When a zirconium substitutional on scandium (ZrSc) in a sheet of ScSe2 (substitution level 1/12) is calculated with r²SCAN+D3(BJ), the ionization energy is 5.8 eV.

When the (001) face of Ca3VN3 [#63] (thickness t = 5.0 Å) is calculated with HISS, the ionization energy is 3.4 eV.

When the (001) face of B-tantalum pentoxide (thickness t = 13.4 Å) is calculated with DFT-PBEsol, the ionization energy is 8.4 eV.

We ran DFT (LDA) on the (001) face of indium antimonide (InSb) [#136] (thickness t = 11.6 Å) and found that its ionization energy is 4.7 eV. Experimentally, InSb (F-43m) has an ionisation energy of 4.77 eV.